DFT results

O(ads) on Mo(110) predosed with O to 9.1 atoms per nm², slab area 1.75 × 10⁻¹⁴ cm² per cell
functional: optB88-vdW//rev-vdW-DF2
remark: the same calculation in rev-vdW-DF2 missed its lab check on clean surfaces; the clean surface's cell may differ in width
adsorption energy relative to that on the clean surface (positive = destabilized): 0.54 eV

atomic H adsorbed on Ru(0001) precovered with 7.5 H per nm², 1.59 nm² cell
functional: rev-vdW-DF2
remark: this method missed its lab check on clean surfaces; the clean surface's cell may differ in width
adsorption energy relative to that on the clean surface (positive = destabilized): 0.06 eV